Calculations on an ultrathin sheet of PbAt2 (#166) (3 layers) with HISS+SOC yield a calculated band gap of 1.0 eV.

With PBEsol, we obtain for Sn2AuAg5 (#38) a calculated band gap of 0.0 eV.

Calculations on a film with its surfaces parallel to the (100) planes of MnWTa2 (about 9 Å thick ({110} on the underlying cubic axes), with Cu for the outermost Mn) with r2SCAN yield a calculated band gap of 0.0 eV.

Calculations on an ultrathin sheet of ordered GaTe0.5S0.5 (#186) (2 layers) with evGW0@r2SCAN yield a calculated band gap of 1.8 eV.

Calculations on a film with its surfaces parallel to the (110) planes of GaAgAuSc (about 9 Å thick) with r2SCAN yield a calculated band gap of 0.0 eV.

Calculations on ordered Cs0.5Rb0.5CdAs (#99) with HSE06 yield a calculated band gap of 0.8 eV.

With HSE06, we obtain for a Sc3C(11-20) slab (#166) (8.2 Å film) a calculated band gap of 0.0 eV.

Calculations on an ordered Na0.5Li0.5BeAs(11-20) slab (#164) (3.8 Å film) with LDA yield a calculated band gap of 1.5 eV.

Calculations on BiSb3V4O16 (#3) with PBEsol yield a calculated band gap of 1.9 eV.

Calculations on the (110) surface of Ni3Sn2Sb (Cmcm) (5.9 Å film) with HSE06 yield a calculated band gap of 0.0 eV.

Calculations on a Eu2PBr(11-20) slab (#166) (4.2 Å film) with HSE06 yield a calculated band gap of 1.6 eV.

With M08-SO, we obtain for Cs3PSe2S (#8) a calculated band gap of 4.5 eV.

Calculations on ordered W0.5Mo0.5Pd2 (#123) with HSE06 yield a calculated band gap of 0.0 eV.

With vdW-DF3-opt1, we obtain for a TlLiSe2(110) slab (#122) (10.5 Å film) a calculated band gap of 1.2 eV.

With r2SCAN, we obtain for CrMnRuAs (F-43m) a calculated band gap of 0.0 eV.

Calculations on an IrSc2Mg(110) slab (#123) (13.2 Å film) with HSE06 yield a calculated band gap of 0.0 eV.